Computed values

Q: What does PBEsol on HSE06 geometries give for N on B's site in h-BN (P63/mmc) (at the measured lattice, charge +1, spin 1/2, about D3h symmetry, nucleus: B with 3 N at 1.44 to 1.45 Å, 4.41 Å from the atom with the most spin, mean of 6 alike)?
A: The isotropic hyperfine parameter a for ¹¹B is 0.04 MHz, the A_dip(¹¹B) (A∥ = A_iso + 2A_dip) is 0.25 MHz, the ¹¹B nuclear quadrupole coupling eQV_zz/h is 3.45 MHz and the spin density integrated over the atom's Voronoi cell is 0.001 electrons.